Q: What does PBE give for a free-standing 2D crystal of ordered InSe0.5S0.5 (R3m) (1 monolayer) (remark: doubtful)?
A: The ionization energy is 6.3 eV.

Task: estimate the PBE result for a sheet of WMoTe4 (C2/m) (1 layer).
Answer: ionization energy 4.8 eV

Task: estimate the PBEsol result for a LuTaO4(001) slab (P2/c) (5.2-Å-thick slab).
Answer: ionization energy 6.8 eV

Task: estimate the HSE06@PBE result for a free-standing 2D crystal of In2PBr (Pmn21) (1 monolayer).
Answer: ionization energy 5.8 eV

Q: What does r2SCAN+rVV10 give for a sheet of 1T-SnSe2 (P-3m1) (2 layers)?
A: The ionization energy is 6.3 eV.

Task: estimate the revTPSS result for a hexagonal diamond Si(10-10) slab (H-terminated 6.6 Å slab).
Answer: ionization energy 4.8 eV

Task: estimate the r²SCAN result for a MgO(001) slab (12.6-Å-thick slab).
Answer: ionization energy 5.5 eV
Measurements on MgO (Fm-3m) find an ionisation energy of 6.7 eV (MIES).

Q: What does HSE06@PBE give for a film with its surfaces parallel to the (001) planes of ZrGeO4 (film thickness ~11 Å)?
A: The ionization energy is 8.8 eV.

Q: What does HSE06@PBE give for an InGaS3(010) slab (Cm) (5.8-Å-thick slab)?
A: The ionization energy is 7.0 eV.

Task: estimate the PBE+D3 result for a free-standing 2D crystal of berndtite (SnS2) (P-3m1) (thickness of 2 layers).
Answer: ionization energy 6.8 eV
In experiments on SnS2 (P-3m1), the ionisation energy is 6.44 eV (single crystal, 300 K, slight surface contamination, possible band bending, XPS).

Task: estimate the LDA result for a free-standing 2D crystal of ordered Mo0.25W0.75Se2.
Answer: ionization energy 5.4 eV

Task: estimate the HSE06@PBE result for a film with its surfaces parallel to the (11-20) planes of ordered Ga0.5Al0.5N (film thickness ~8 Å).
Answer: ionization energy 6.6 eV